DFT results

compound & space group & case & functional & result & measured \\
\hline
InP$_3$N$_4$ & Cm & - & DFT-PBEsol & calculated density 4.079 g cm⁻³; mean nearest-neighbor separation 1.730 angstrom; cell length a 7.976 angstrom; unit cell dimension b 2.745 angstrom; c 10.39 angstrom; ∠(a, c) of the conventional cell 109.2 degrees & - \\
Nb3Cr & P4/mmm & - & DFT-r2SCAN & calculated density 8.393 g cm⁻³; mean nearest-neighbor separation 2.737 angstrom; cell length a 3.172 angstrom; c 6.503 angstrom; minimum nearest-neighbour distance for Cr 2.703 angstrom & - \\
L12 Pt$_3$Ag & - & uniaxial [110] strain of -1% & DFT-r2SCAN & calculated density 18.41 g cm⁻³; mean nearest-neighbor separation 2.781 angstrom; distance from silver to the closest atom in its first coordination shell 2.781 angstrom; maximum first-shell Ag–neighbour separation r$_{max}$ 2.812 angstrom; average transverse strain 0.367 % & - \\
fcc vanadium metal & - & - & DFT-r2SCAN & calculated density 6.147 g cm⁻³; mean nearest-neighbor separation 2.690 angstrom; cell length a 3.804 angstrom; minimum nearest-neighbour distance for V 2.690 angstrom & V (Im-3m): density 6100 kg/m³ (at STP) \\
Sc2Cu4SiGeC2 & Amm2 & - & DFT-r2SCAN & calculated density 5.830 g cm⁻³; mean nearest-neighbor separation 2.082 angstrom; cell length a 6.774 angstrom; unit cell dimension b 3.287 angstrom; c 11.99 angstrom; d$_{avg}$ (Cu site to first-shell neighbours) 1.908 angstrom & - \\
Sc2VPO8 & Amm2 & - & DFT-r2SCAN & calculated density 3.339 g cm⁻³; mean nearest-neighbor separation 1.692 angstrom; cell length a 6.602 angstrom; unit cell dimension b 5.505 angstrom; c 8.206 angstrom; average nearest-neighbor distance at the 4-coordinate P site 1.545 angstrom & - \\
BeSnGe$_2$As$_4$ & I$\bar{4}$2m & - & DFT-r2SCAN & calculated density 5.098 g cm⁻³; mean nearest-neighbor separation 2.385 angstrom; cell length a 5.979 angstrom; c 10.44 angstrom; average nearest-neighbor distance at the 4-coordinate Sn site 2.700 angstrom & - \\
Sn$_2$GeSiN$_4$ & I$\bar{4}$2m & - & DFT-r2SCAN & calculated density 6.106 g cm⁻³; mean nearest-neighbor separation 1.941 angstrom; cell length a 4.316 angstrom; c 11.51 angstrom; average nearest-neighbor distance at the 4-coordinate Sn site 2.428 angstrom & - \\